| formula | case | method | remark | G$_{ads}$ (harmonic), 10 Pa, 200 °C [eV] | G$_{ads}$ (harmonic), 10 Pa, 300 °C [eV] | G$_{ads}$ (harmonic), 10 Pa, 400 °C [eV] |
|---|---|---|---|---|---|---|
| CH$_{3}$C(CH$_{2}$)CH$_{3}$ adsorbed on the Mo/N-terminated (001) surface of β-Mo$_{2}$N | - | rev-vdW-DF2 | this method missed its lab check on binding energies | -0.14 | 0.13 | 0.39 |
| SiF$_{3}$I/MoSi$_{2}$(10$\bar{1}$1) (hexagonal phase, Si termination) | - | r2SCAN+rVV10//rev-vdW-DF2 | the same calculation in rev-vdW-DF2 missed its lab check on binding energies | 0.85 | 1.09 | 1.32 |
| Hacac adsorbed on Si-terminated CoSi2(111) | Hacac: acetylacetone (enol) | r2SCAN+rVV10//rev-vdW-DF2 | the same calculation in rev-vdW-DF2 missed its lab check on binding energies | 0.31 | 0.62 | 0.91 |
| Al(N(CH3)2)2(acac) adsorbed on Al-terminated θ-CuAl2(001) | acac: acetylacetonate | r2SCAN+rVV10//rev-vdW-DF2 | the same calculation in rev-vdW-DF2 missed its lab check on binding energies | -1.34 | -1.00 | -0.65 |